First-principles data

CdSiAs2(101) (I-42d) deposited on Cu2O(110) (Pn-3m); r2SCAN+rVV10 with HSE06 band edges; valence offset (film less substrate): 0.353 eV; conduction offset (film less substrate): -0.145 eV
P-43m Cu3VSe4(110) on Immm Na2PtO2(001); r2SCAN+rVV10 with HSE06 band edges; valence offset (film less substrate): -0.663 eV; conduction offset (film less substrate): -2.15 eV
TeO2(101) (P4_12_12) deposited on B(10-11) (R-3m); r2SCAN+rVV10 with HSE06 band edges; valence offset (film less substrate): -2.96 eV; conduction offset (film less substrate): -0.886 eV
CaO(100) (Fm-3m) deposited on ZrO2(11-1) (P2_1/c); r2SCAN+rVV10 with HSE06 band edges; valence offset (film less substrate): 1.18 eV; conduction offset (film less substrate): 1.29 eV
Ba4As2O(001) (I4/mmm) deposited on RbI(100) (Fm-3m); r2SCAN+rVV10 with HSE06 band edges; valence offset (film less substrate): 2.21 eV; conduction offset (film less substrate): -1.26 eV
AlGaAs2(100) (P-4m2) [zincblende (110)] deposited on Si(110) (Fd-3m), fit 2; r2SCAN+rVV10 with HSE06 band edges; valence offset (film less substrate): -0.196 eV; conduction offset (film less substrate): 0.438 eV
KTaO3(110) (Pm-3m) deposited on ZnSe(110) (F-43m); r2SCAN+rVV10 with HSE06 band edges; valence offset (film less substrate): -3.36 eV; conduction offset (film less substrate): -2.28 eV
SiC(111)A (F-43m) deposited on AlN(0001)B (P6_3mc), fit 2; r2SCAN+rVV10 with HSE06 band edges; valence offset (film less substrate): 2.35 eV; conduction offset (film less substrate): -1.07 eV; vs experiment: the interface of AlN with SiC (4H): conduction band offset = 1.7 eV (AlN's edge is the higher); the interface of SiC with AlN (wurtzite): valence band offset = 1.7 eV (in size, film, AlN grown on 6H-SiC, strained, extrapolated to zero thickness)